According to HLE17, a Bi2LaSb2(001) slab (space group Cmcm) (thickness t = 4.7 Å) has an electronic DOS in a window of about ±0.2 eV centered on the Fermi energy of 0.728 states/eV per atom.

According to DFT-r2SCAN, an AlInScY(110) slab (space group F-43m) (thickness t = 7.5 Å) has an electronic DOS in a window of about ±0.2 eV centered on the Fermi energy of 1.002 states/eV per atom.

According to AM05, a GaGeMg2(010) slab (space group P21/m) (thickness t = 4.0 Å) has an electronic DOS in a window of about ±0.2 eV centered on the Fermi energy of 0.176 states/eV per atom.

According to HISS, a SiTaZr(100) slab (space group P4/nmm) (thickness t = 7.6 Å) has an electronic DOS in a window of about ±0.2 eV centered on the Fermi energy of 0.610 states/eV per atom.

According to WC, an In2Ni2Sr(001) slab (space group C2/m) (thickness t = 9.6 Å) (remark: doubtful) has an electronic DOS in a window of about ±0.2 eV centered on the Fermi energy of 0.787 states/eV per atom.

According to DFT-PBEsol, an AlC2Nb(11-20) slab (space group R-3m) (thickness t = 9.3 Å) has an electronic DOS in a window of about ±0.2 eV centered on the Fermi energy of 0.331 states/eV per atom.

At the r2SCAN+SOC level, an ordered IrIn0.2Ga0.8(101) slab (space group P4/mmm) (thickness t = 11.8 Å) (remark: doubtful) shows an electronic DOS in a window of about ±0.2 eV centered on the Fermi energy of 0.388 states/eV per atom.

According to DFT-PBEsol, the (001) surface of Sr8Ca (space group I4/mmm) (8.8 Å film) has an electronic DOS in a window of about ±0.2 eV centered on the Fermi energy of 1.185 states/eV per atom.

At the optB86b-vdW level, a Co2Rh7(0001) slab (space group P-31m) (thickness t = 12.8 Å) (remark: not the ground state) shows an electronic DOS in a window of about ±0.2 eV centered on the Fermi energy of 1.544 states/eV per atom, a spin polarization around the Fermi energy of -4.67 % and a maximum atom-resolved spin moment of 1.856 μB.

According to DFT-PBEsol, an O6Pb2RuSr(001) slab (space group P21/c) (thickness t = 12.4 Å) has an electronic DOS in a window of about ±0.2 eV centered on the Fermi energy of 0.362 states/eV per atom, a spin polarization around the Fermi energy of -32.93 % and a maximum atom-resolved spin moment of 1.126 μB.

According to DFT-r2SCAN, V5W2Cr (space group I4/mmm) has an electronic DOS in a window of about ±0.2 eV centered on the Fermi energy of 1.097 states/eV per atom.

According to DFT-HSE06, a NNi6Zn2(111) slab (space group Fm-3m) (thickness t = 8.3 Å) has an electronic DOS in a window of about ±0.2 eV centered on the Fermi energy of 0.340 states/eV per atom.

According to rMS-RPBEl, GaPd2Sr2 (space group C2/c) has an electronic DOS in a window of about ±0.2 eV centered on the Fermi energy of 0.336 states/eV per atom.

According to DFT-r2SCAN, a copper(II) oxide(100) slab (space group I4/m) (thickness t = 3.4 Å) has an electronic DOS in a window of about ±0.2 eV centered on the Fermi energy of 0.610 states/eV per atom.

According to mBEEF, CaLa2Zn (space group Immm) has an electronic DOS in a window of about ±0.2 eV centered on the Fermi energy of 0.937 states/eV per atom and a mean Fermi speed of 3.184 10⁵ m/s.

According to HISS, the (100) surface of Y5Bi4Se (space group I4/m) (9.7 Å film) (remark: doubtful) has an electronic DOS in a window of about ±0.2 eV centered on the Fermi energy of 0.349 states/eV per atom.

According to DFT-PBEsol, a (100)-oriented film of platinum monoboride (approximately 8 Å thick) has an electronic DOS in a window of about ±0.2 eV centered on the Fermi energy of 0.460 states/eV per atom.

At the r2SCAN+SOC level, BiSc3Te2 (space group Immm) shows an electronic DOS in a window of about ±0.2 eV centered on the Fermi energy of 0.645 states/eV per atom.

According to DFT-HSE06, GaNbZr (space group P4/nmm) has an electronic DOS in a window of about ±0.2 eV centered on the Fermi energy of 0.690 states/eV per atom.

At the DFT-r2SCAN level, AlCaPt2Si (space group P4/nmm) shows an electronic DOS in a window of about ±0.2 eV centered on the Fermi energy of 0.551 states/eV per atom.

At the DFT-r2SCAN level, an In5Ti2(100) slab (space group P4/mbm) (thickness t = 9.9 Å) shows an electronic DOS in a window of about ±0.2 eV centered on the Fermi energy of 0.835 states/eV per atom.

At the DFT-PBEsol level, the (010) surface of CrMoAs2 (space group Pmc21) (6.2 Å film) shows an electronic DOS in a window of about ±0.2 eV centered on the Fermi energy of 0.871 states/eV per atom.

At the DFT (LDA) level, an Al3NiSc3Si2(10-10) slab (space group P-62m) (thickness t = 5.7 Å) shows an electronic DOS in a window of about ±0.2 eV centered on the Fermi energy of 0.441 states/eV per atom.

At the DFT-HSE06 level, an AgCuSn(110) slab (space group F-43m) (thickness t = 10.7 Å) (remark: doubtful) shows an electronic DOS in a window of about ±0.2 eV centered on the Fermi energy of 0.375 states/eV per atom.

According to DFT-r2SCAN, an AlLa3Zn2(110) slab (space group P4/mmm) (thickness t = 5.2 Å) (remark: doubtful) has an electronic DOS in a window of about ±0.2 eV centered on the Fermi energy of 0.861 states/eV per atom.

At the DFT-r2SCAN level, the (100) surface of MgLaIrSi2 (space group I-4m2) (8.2 Å film) shows an electronic DOS in a window of about ±0.2 eV centered on the Fermi energy of 0.620 states/eV per atom.

According to SCAN+rVV10, DyCuSi (space group P63/mmc) has an electronic DOS in a window of about ±0.2 eV centered on the Fermi energy of 1.387 states/eV per atom, a spin polarization around the Fermi energy of -68.74 % and a maximum atom-resolved spin moment of 4.862 μB.

At the DFT-r2SCAN level, a Hf5Sb2Sn(101) slab (space group I4/mcm) (thickness t = 10.0 Å) shows an electronic DOS in a window of about ±0.2 eV centered on the Fermi energy of 0.729 states/eV per atom.

According to HISS, Al5Pt4Rh (space group P4/m) has an electronic DOS in a window of about ±0.2 eV centered on the Fermi energy of 0.234 states/eV per atom.

According to DFT (LDA), a Ni4P2Sr(001) slab (space group P42/mnm) (thickness t = 8.7 Å) has an electronic DOS in a window of about ±0.2 eV centered on the Fermi energy of 0.912 states/eV per atom.

According to optPBE-vdW, GeSeTe (space group P21/m) has an electronic DOS in a window of about ±0.2 eV centered on the Fermi energy of 0.046 states/eV per atom.

According to DFT-PBEsol, a (101)-oriented film of Ag2InSr2 (about 9 Å thick, orientation given in the ordered crystal's axes, with barium in place of the outermost strontium) has an electronic DOS in a window of about ±0.2 eV centered on the Fermi energy of 0.658 states/eV per atom.